{"formula": "orthorhombic Ge8SiC", "sg": "Imm2", "case": "Sb dopant on a Si site (Sb_{Si}), 1 in 5", "xc": "r²SCAN+rVV10", "N(E) within ~0.4 eV of EF [states/eV per atom]": 0.106}
{"formula": "orthorhombic CaSiN2", "sg": "Pna21", "case": "As dopant on a N site (As_{N}) (site 2 of 2), 1 in 16", "xc": "DD-PBE0", "computed largest energy gap near the Fermi level [eV]": 4.401, "computed occupied-unoccupied gap [eV]": 4.401, "experiment": "undoped CaSiN2 (orthorhombic, Pbca): optical gap = 4.16 eV (approximate value, diffuse reflection spectrum)"}
{"formula": "monoclinic SrAgVO4", "sg": "P21/m", "case": "Ti dopant on a vanadium site (Ti_{V}), 1 in 4", "xc": "r2SCAN", "remark": "doubtful: it relaxed to a cell whose proportions differ from the given one's by over 8%", "substitution energy [eV]": 0.70}
{"formula": "orthorhombic TiMnO4", "sg": "Cccm", "case": "neutral Ti antisite on the Mn site (Ti_{Mn}), 36-atom cell, from the pure elements", "xc": "PBEsol", "formation energy [eV]": -4.02}
{"formula": "tetragonal Ir2NiO6", "sg": "P42/mnm", "case": "(001) surface, 18.5 Å film", "xc": "BEEF-vdW", "N(E) within ~0.2 eV of EF [states/eV per atom]": 0.557, "near-EF spin polarization [%]": 7.15, "maximum local spin moment [μB]": 1.310}
{"formula": "trigonal Ti2Pd3In", "sg": "P-3m1", "xc": "r²SCAN+rVV10", "N(E) within ~0.4 eV of EF [states/eV per atom]": 0.854}
{"formula": "ZrTaW2C4", "sg": "P21/m", "xc": "optB88-vdW", "N(E) within ~0.4 eV of EF [states/eV per atom]": 0.259}
{"formula": "anticotunnite Li2S", "case": "neutral Li monovacancy (V_{Li}) (3-fold site), 48-atom cell", "xc": "r2SCAN", "computed largest energy gap near the Fermi level [eV]": 4.606, "computed occupied-unoccupied gap [eV]": 0.000}
{"formula": "tetragonal Ti2TaAg3Al6", "sg": "I4mm", "case": "neutral Ta antisite on the Ag site (Ta_{Ag}) (next to 6 Ag, 2 Al and 4 Ti), 48-atom cell", "xc": "HSE06", "N(E) within ~0.4 eV of EF [states/eV per atom]": 0.473}
{"formula": "monoclinic Y6CuSe3S2", "sg": "C2/m", "case": "N dopant on a S site (N_{S}), 1 in 8", "xc": "PBEsol", "N(E) within ~0.4 eV of EF [states/eV per atom]": 0.422}
{"formula": "wurtzite MgSe", "sg": "P63mc", "xc": "HSE06+SOC", "computed largest energy gap near the Fermi level [eV]": 3.537, "computed occupied-unoccupied gap [eV]": 3.537, "experiment": "MgSe (zincblende, F-43m): band gap = 4.0 eV"}
{"formula": "Pd2Au2Bi", "case": "slab model of the (100) surface, about 14 Å thick (on the ordered crystal's own axes), with Pt for the outermost Au", "xc": "HSE06", "remark": "doubtful: the cells may differ in a second way, such as a distortion that only some of them made, so their differences needn't come from the stated change", "N(E) within ~0.2 eV of EF [states/eV per atom]": 0.382}
{"formula": "Au5CuBi4", "case": "slab model of the (110) surface, about 12 Å thick, with P for the outermost Bi", "xc": "HSE06", "vacuum work function [eV]": 4.67}
{"formula": "monoclinic Sc2Cr2CSi2", "sg": "C2/m", "case": "neutral Si antisite on the C site (Si_{C}), 28-atom cell, from the pure elements", "xc": "mBEEF", "remark": "doubtful: it includes the strain energy of another functional's geometry", "formation energy [eV]": 2.39}
{"formula": "hexagonal Ca5Pb3", "sg": "P63/mcm", "case": "In dopant on a Pb site (In_{Pb}), 1 in 12", "xc": "optB88-vdW", "N(E) within ~0.4 eV of EF [states/eV per atom]": 0.668}
{"formula": "triclinic As2Te3", "sg": "P-1", "case": "Bi dopant on an As site (Bi_{As}), 1 in 18", "xc": "rVV10", "substitution energy [eV]": -0.38}